OFR2 predicts that Rh4Pd5 (#139) has a mass per unit volume of 12.31 g/cc and a density of states at the Fermi energy of 1.97 per eV per atom. r2SCAN predicts that ThFe2Al10 (#63) has a mass per unit volume of 4.99 g/cc, a ΔE vs. competing phases of -16 meV/atom, an atomisation energy per atom of 4.23 eV per atom and a density of states at the Fermi energy of 0.21 per eV per atom. r²SCAN+rVV10 gives Sr(SH)I (#186) a mass per unit volume of 3.51 g/cc, a ΔE vs. competing phases of -3 meV/atom and an atomisation energy per atom of 3.63 eV per atom. r2SCAN gives Na2Au2Sn (C2/c) a mass per unit volume of 7.89 g/cc, a ΔE vs. competing phases of 11 meV/atom, an atomisation energy per atom of 2.80 eV per atom and a density of states at the Fermi energy of 0.28 per eV per atom. r²SCAN+rVV10 predicts that In7GaP8 (#216) has a mass per unit volume of 4.70 g/cc, a ΔE vs. competing phases of 14 meV/atom and an atomisation energy per atom of 3.48 eV per atom. r²SCAN+rVV10 gives silver indium ditelluride (#122) a mass per unit volume of 5.92 g/cc, a ΔE vs. competing phases of -26 meV/atom and an atomisation energy per atom of 3.01 eV per atom. Experiment gives AgInTe2 (I-42d) a density of 6.12 g/cm³ (chalcopyrite, X-ray) and a cohesive energy of 2.68 eV per atom (heat of atomization). r2SCAN gives Sr2OsTaO6 (#12) a mass per unit volume of 8.43 g/cc, a ΔE vs. competing phases of 97 meV/atom, an atomisation energy per atom of 6.32 eV per atom and a density of states at the Fermi energy of 0.26 per eV per atom. r²SCAN+rVV10 gives Mg3HgTe4 (#160) a mass per unit volume of 4.81 g/cc, a ΔE vs. competing phases of 7 meV/atom and an atomisation energy per atom of 2.82 eV per atom. r2SCAN predicts that pyrochlore yttrium hafnate has a mass per unit volume of 7.51 g/cc, a ΔE vs. competing phases of 34 meV/atom and an atomisation energy per atom of 7.55 eV per atom. r²SCAN+rVV10 gives Zr3AuS (#63) a mass per unit volume of 8.34 g/cc, a ΔE vs. competing phases of 2 meV/atom, an atomisation energy per atom of 5.96 eV per atom and a density of states at the Fermi energy of 0.86 per eV per atom. r²SCAN+rVV10 gives Mn3FeGe2 (Amm2) a mass per unit volume of 7.39 g/cc, a ΔE vs. competing phases of 84 meV/atom, an atomisation energy per atom of 4.02 eV per atom and a density of states at the Fermi energy of 0.43 per eV per atom. r2SCAN gives GaSi3C3N (Pm) a mass per unit volume of 4.03 g/cc, a ΔE vs. competing phases of 48 meV/atom and an atomisation energy per atom of 5.96 eV per atom. r2SCAN gives Ba3In2O6 (#139) a mass per unit volume of 6.41 g/cc, a ΔE vs. competing phases of -16 meV/atom and an atomisation energy per atom of 4.95 eV per atom. r²SCAN+rVV10 gives HgTe (F-43m) a mass per unit volume of 7.84 g/cc, a ΔE vs. competing phases of -157 meV/atom, an atomisation energy per atom of 1.78 eV per atom and a density of states at the Fermi energy of 0.00 per eV per atom. In the lab, it shows a density of 8.2 g/cm³ (300 K) and a cohesive energy of 1.64 eV per atom. r2SCAN gives BaCu2GeS4 (#152) a mass per unit volume of 4.47 g/cc, a ΔE vs. competing phases of -3 meV/atom and an atomisation energy per atom of 4.16 eV per atom. In experiments on BaCu2GeS4 (trigonal), the density is 4.32 g/cm³ (directly measured, not X-ray). r2SCAN predicts that Sc3GaS6 (#146) has a mass per unit volume of 3.22 g/cc, a ΔE vs. competing phases of 103 meV/atom and an atomisation energy per atom of 5.01 eV per atom. r2SCAN predicts that epsilon-Fe2N-type tungsten semicarbide has a mass per unit volume of 16.87 g/cc, a ΔE vs. competing phases of 129 meV/atom, an atomisation energy per atom of 7.85 eV per atom and a density of states at the Fermi energy of 0.54 per eV per atom. When W2C (hexagonal) is measured, the cohesive energy is 8.44 eV per atom (atomization energy from thermochemical data at 298 K). When W2C (phase not stated) is measured, the density is 17.3 g/cm³. r²SCAN+rVV10 gives RbSF5 (#62) a mass per unit volume of 3.23 g/cc, a ΔE vs. competing phases of -37 meV/atom and an atomisation energy per atom of 3.37 eV per atom. r2SCAN gives LiSrTa2O6F (#74) a mass per unit volume of 6.64 g/cc, a ΔE vs. competing phases of 30 meV/atom and an atomisation energy per atom of 6.63 eV per atom. r2SCAN gives La2PSe (R-3m) a mass per unit volume of 5.71 g/cc, a ΔE vs. competing phases of -12 meV/atom, an atomisation energy per atom of 5.56 eV per atom and a density of states at the Fermi energy of 0.40 per eV per atom. r2SCAN predicts that Co3Te8 (#148) has a mass per unit volume of 7.69 g/cc, a ΔE vs. competing phases of 39 meV/atom, an atomisation energy per atom of 3.04 eV per atom and a density of states at the Fermi energy of 0.18 per eV per atom. r²SCAN+rVV10 gives Y6WO12 (#148) a mass per unit volume of 5.93 g/cc, a ΔE vs. competing phases of -10 meV/atom and an atomisation energy per atom of 7.28 eV per atom. Experimentally, Y6WO12 (Fm-3m) has a density of 6 g/cm³. r2SCAN gives Ruddlesden–Popper Sr3Ti2O7 a mass per unit volume of 5.05 g/cc, a ΔE vs. competing phases of -2 meV/atom and an atomisation energy per atom of 6.28 eV per atom. r2SCAN predicts that Ba2AgTeO6 (I4/m) has a mass per unit volume of 6.84 g/cc, a ΔE vs. competing phases of -7 meV/atom and an atomisation energy per atom of 4.50 eV per atom. r2SCAN predicts that LuPtAl (Pnma) has a mass per unit volume of 11.75 g/cc, a ΔE vs. competing phases of -84 meV/atom, an atomisation energy per atom of 5.79 eV per atom and a density of states at the Fermi energy of 0.39 per eV per atom. r2SCAN predicts that TcCoGe4 (#140) has a mass per unit volume of 8.35 g/cc, a ΔE vs. competing phases of 238 meV/atom, an atomisation energy per atom of 4.31 eV per atom and a density of states at the Fermi energy of 0.56 per eV per atom. r2SCAN gives Hf4CuSi3 (#25) a mass per unit volume of 10.51 g/cc, a ΔE vs. competing phases of 45 meV/atom, an atomisation energy per atom of 6.14 eV per atom and a density of states at the Fermi energy of 0.48 per eV per atom. r2SCAN predicts that CsDyZnTe3 (#63) has a mass per unit volume of 5.60 g/cc and a ΔE vs. competing phases of -25 meV/atom. As measured, it has a density of 5.803 g/cm³ (orthorhombic, 153 K, calculated from X-ray cell). r2SCAN gives Hf3Nb2B6 (#65) a mass per unit volume of 10.31 g/cc, a ΔE vs. competing phases of 9 meV/atom, an atomisation energy per atom of 7.17 eV per atom and a density of states at the Fermi energy of 0.25 per eV per atom. r2SCAN gives perovskite TmVO3 a mass per unit volume of 8.17 g/cc and a ΔE vs. competing phases of -27 meV/atom. r2SCAN predicts that Ti2Bi (#139) has a mass per unit volume of 7.83 g/cc, a ΔE vs. competing phases of -29 meV/atom, an atomisation energy per atom of 4.13 eV per atom and a density of states at the Fermi energy of 0.49 per eV per atom. r2SCAN predicts that Zr4Ga2S (#55) has a mass per unit volume of 6.13 g/cc, a ΔE vs. competing phases of 233 meV/atom, an atomisation energy per atom of 5.24 eV per atom and a density of states at the Fermi energy of 0.78 per eV per atom.